Calculated properties

| formula | space group | functional | mean atomic volume [Å³/atom] |
|---|---|---|---|
| CdCuAg4 | C2/m, No. 12 | PET-MAD-S 1.6 (machine-learned potential) | 17 |